First-principles data

## non-crystalline InGaZnO₄, O atom (neighbours Ga at 1.95 Å (which has 3 O), Ga at 1.96 Å (5 O), In at 2.06 Å (4 O); 2.37 Å from the defect) at an O vacancy (charge 0; the missing O was bonded to 2 In, 1 Ga and 1 Zn; nearest metals Ga at 1.4 Å, In at 2.0 Å, Zn at 2.5 Å, In at 2.7 Å and Zn at 3.2 Å)
DFT-r2SCAN results
remark: such values missed their lab check; a learned potential made the glass
oxygen-17 quadrupolar coupling C_Q: 5.03 MHz
electric field gradient asymmetry parameter: 0.36